Computed values

Task: estimate the r²SCAN result for an O atom (bonded to 1 In, 2 Ga and 1 Zn; 2.93 Å from the defect) at an O vacancy holding two H (charge 0; as two H on metals; the missing O was bonded to 1 In and 2 Ga; nearest metals Ga at 1.6 Å, In at 2.2 Å, Ga at 2.5 Å, Zn at 2.9 Å and Ga at 3.6 Å) in amorphous InGaZnO₄ with a low mass density of 5.53 g cm⁻³ (remark: such values missed their lab check; a learned potential made the glass).
Answer: quadrupole coupling C_Q of ¹⁷O 2.40 MHz and field-gradient asymmetry η 0.47